Simulation summary

## gas-phase silylation W((CH3)3CN)2(N(CH3)2)2 + Si2H6 → W((CH3)3CN)2(N(CH3)2)(SiH3) + SiH3N(CH3)2
ωB97M-V//ωB97X-D3(BJ) results
Eckart tunneling factor at the highest transition state (100 °C): 1
Eckart tunneling factor at the highest transition state (200 °C): 1
Eckart tunneling factor at the highest transition state (300 °C): 1
Eckart tunneling factor at the highest transition state (400 °C): 1

## the gas-phase protolysis RhF6 + HN(CH3)2 → Rh(N(CH3)2)F5 + HF
ωB97M-V//ωB97X-D3(BJ) results
Eckart tunneling factor at the highest transition state (100 °C, quartet path): 1
Eckart tunneling factor at the highest transition state (200 °C, quartet path): 1
Eckart tunneling factor at the highest transition state (300 °C, quartet path): 1
Eckart tunneling factor at the highest transition state (400 °C, quartet path): 1

## gas-phase protolysis WH2Cp2 + CH3C(O)OH → WH2(CH3C(O)O)Cp + CpH
ωB97M-V//ωB97X-D3(BJ) results
Eckart tunneling factor at the highest transition state (100 °C): 1
Eckart tunneling factor at the highest transition state (200 °C): 1
Eckart tunneling factor at the highest transition state (300 °C): 1
Eckart tunneling factor at the highest transition state (400 °C): 1

## gas-phase reaction HfI4 + HBr → HfBrI3 + HI
ωB97M-V//ωB97X-D3(BJ) results
Eckart tunneling factor at the highest transition state (100 °C): 1.1
Eckart tunneling factor at the highest transition state (200 °C): 1.1
Eckart tunneling factor at the highest transition state (300 °C): 1
Eckart tunneling factor at the highest transition state (400 °C): 1

## the gas-phase oxidative addition Mo(CH2CHCHCH2)2 + CH3CH2I → Mo(CH2CHCHCH2)2(C2H5)I
ωB97M-V//ωB97X-D3(BJ) results
Eckart tunneling factor at the highest transition state (100 °C, singlet path): 1
Eckart tunneling factor at the highest transition state (200 °C, singlet path): 1
Eckart tunneling factor at the highest transition state (300 °C, singlet path): 1
Eckart tunneling factor at the highest transition state (400 °C, singlet path): 1

## the gas-phase ligand exchange WO2Cl2 + SiF4 → WO2ClF + SiClF3
ωB97M-V//ωB97X-D3(BJ) results
Eckart tunneling factor at the highest transition state (100 °C): 1
Eckart tunneling factor at the highest transition state (200 °C): 1
Eckart tunneling factor at the highest transition state (300 °C): 1
Eckart tunneling factor at the highest transition state (400 °C): 1

## the gas-phase oxidative addition Co(CH2CHCH2)(CO)2 + CH4 → CoH(CH2CHCH2)(CH3)(CO)2
ωB97M-V//ωB97X-D3(BJ) results
Eckart tunneling factor at the highest transition state (100 °C): 1.3
Eckart tunneling factor at the highest transition state (200 °C): 1.2
Eckart tunneling factor at the highest transition state (300 °C): 1.1
Eckart tunneling factor at the highest transition state (400 °C): 1.1

## the gas-phase insertion Ti(CH3)Cl3 + SiF2 → Ti(SiF2CH3)Cl3
ωB97M-V//ωB97X-D3(BJ) results
Eckart tunneling factor at the highest transition state (100 °C): 1
Eckart tunneling factor at the highest transition state (200 °C): 1
Eckart tunneling factor at the highest transition state (300 °C): 1
Eckart tunneling factor at the highest transition state (400 °C): 1

## gas-phase reaction Si(CH3)4 + CH3OH → Si(CH3)3(OCH3) + CH4
ωB97M-V//ωB97X-D3(BJ) results
Eckart tunneling factor at the highest transition state (100 °C): 1.6
Eckart tunneling factor at the highest transition state (200 °C): 1.3
Eckart tunneling factor at the highest transition state (300 °C): 1.2
Eckart tunneling factor at the highest transition state (400 °C): 1.1

## the gas-phase oxidative addition Pt(CH3)2(cod) + PH3 → PtH(CH3)2(PH2)(cod), cod: 1,5-cyclooctadiene
ωB97M-V//ωB97X-D3(BJ) results
Eckart tunneling factor at the highest transition state (100 °C): 1
Eckart tunneling factor at the highest transition state (200 °C): 1
Eckart tunneling factor at the highest transition state (300 °C): 1
Eckart tunneling factor at the highest transition state (400 °C): 1

## the gas-phase oxidative addition IrCl(CO)3 + CH3OH → IrH(CH3O)Cl(CO)3
ωB97M-V//ωB97X-D3(BJ) results
Eckart tunneling factor at the highest transition state (100 °C): 4.9
Eckart tunneling factor at the highest transition state (200 °C): 2.4
Eckart tunneling factor at the highest transition state (300 °C): 1.8
Eckart tunneling factor at the highest transition state (400 °C): 1.5

## gas-phase ligand exchange MoH2(EtCp)2 + Zn(C2H5)2 → MoH(C2H5)(EtCp)2 + ZnH(C2H5)
ωB97M-V//ωB97X-D3(BJ) results
Eckart tunneling factor at the highest transition state (100 °C): 1.1
Eckart tunneling factor at the highest transition state (200 °C): 1.1
Eckart tunneling factor at the highest transition state (300 °C): 1
Eckart tunneling factor at the highest transition state (400 °C): 1

## the gas-phase protolysis GeH4 + CH3CH2OH → GeH3OCH2CH3 + H2
ωB97M-V//ωB97X-D3(BJ) results
Eckart tunneling factor at the highest transition state (100 °C): 3.9
Eckart tunneling factor at the highest transition state (200 °C): 2.1
Eckart tunneling factor at the highest transition state (300 °C): 1.6
Eckart tunneling factor at the highest transition state (400 °C): 1.4

## the gas-phase ligand exchange RuCl2(CO)3 + Al(CH3)3 → Ru(CH3)Cl(CO)3 + Al(CH3)2Cl
ωB97M-V//ωB97X-D3(BJ) (ωB97X-V for some structures) results
Eckart tunneling factor at the highest transition state (100 °C): 1
Eckart tunneling factor at the highest transition state (200 °C): 1
Eckart tunneling factor at the highest transition state (300 °C): 1
Eckart tunneling factor at the highest transition state (400 °C): 1

## the gas-phase abstraction Ru(cod)(CO)3 + O → Ru(cyclo[CH2CH2CHCHCH2CHCHCH])(CO)3 + OH, cod: 1,5-cyclooctadiene
ωB97M-V//ωB97X-D3(BJ) results
Eckart tunneling factor at the highest transition state (100 °C): 1
Eckart tunneling factor at the highest transition state (200 °C): 1
Eckart tunneling factor at the highest transition state (300 °C): 1
Eckart tunneling factor at the highest transition state (400 °C): 1

## exchange reaction Al(CH3)2Cl(g) + SiH2I2(g) → Al(CH3)2I(g) + SiH2ClI(g)
ωB97M-V//ωB97X-D3(BJ) results
Eckart tunneling factor at the highest transition state (100 °C): 1
Eckart tunneling factor at the highest transition state (200 °C): 1
Eckart tunneling factor at the highest transition state (300 °C): 1
Eckart tunneling factor at the highest transition state (400 °C): 1

## gas-phase reaction BCl2I + HI → BClI2 + HCl
ωB97M-V//ωB97X-D3(BJ) results
Eckart tunneling factor at the highest transition state (100 °C): 1.9
Eckart tunneling factor at the highest transition state (200 °C): 1.5
Eckart tunneling factor at the highest transition state (300 °C): 1.3
Eckart tunneling factor at the highest transition state (400 °C): 1.2

## the gas-phase oxidative addition CoH(PF3)3 + H2 → CoH3(PF3)3
ωB97M-V//ωB97X-D3(BJ) results
Eckart tunneling factor at the highest transition state (100 °C): 1
Eckart tunneling factor at the highest transition state (200 °C): 1
Eckart tunneling factor at the highest transition state (300 °C): 1
Eckart tunneling factor at the highest transition state (400 °C): 1

## exchange reaction RhF6(g) + Ga(CH3)3(g) → Rh(CH3)F5(g) + Ga(CH3)2F(g)
ωB97M-V//ωB97X-D3(BJ) results
Eckart tunneling factor at the highest transition state (100 °C): 1
Eckart tunneling factor at the highest transition state (200 °C): 1
Eckart tunneling factor at the highest transition state (300 °C): 1
Eckart tunneling factor at the highest transition state (400 °C): 1

## gas-phase reaction TiClI3 + HCl → TiCl2I2 + HI
ωB97M-V//ωB97X-D3(BJ) results
Eckart tunneling factor at the highest transition state (100 °C): 1.3
Eckart tunneling factor at the highest transition state (200 °C): 1.2
Eckart tunneling factor at the highest transition state (300 °C): 1.1
Eckart tunneling factor at the highest transition state (400 °C): 1.1

## bimolecular oxidative-addition reaction between RhH(CO)3(g) and HF(g) producing RhH2F(CO)3(g)
ωB97M-V//ωB97X-D3(BJ) results
Eckart tunneling factor at the highest transition state (100 °C): 2.7
Eckart tunneling factor at the highest transition state (200 °C): 1.8
Eckart tunneling factor at the highest transition state (300 °C): 1.5
Eckart tunneling factor at the highest transition state (400 °C): 1.3

## gas-phase reaction SiBr3OH + H2O → SiBr2(OH)2 + HBr
ωB97M-V//ωB97X-D3(BJ) results
Eckart tunneling factor at the highest transition state (100 °C): 1
Eckart tunneling factor at the highest transition state (200 °C): 1
Eckart tunneling factor at the highest transition state (300 °C): 1
Eckart tunneling factor at the highest transition state (400 °C): 1

## gas-phase reaction MoO(OH)3Cl + H2O → MoO(OH)4 + HCl
ωB97M-V//ωB97X-D3(BJ) results
Eckart tunneling factor at the highest transition state (100 °C): 1
Eckart tunneling factor at the highest transition state (200 °C): 1
Eckart tunneling factor at the highest transition state (300 °C): 1
Eckart tunneling factor at the highest transition state (400 °C): 1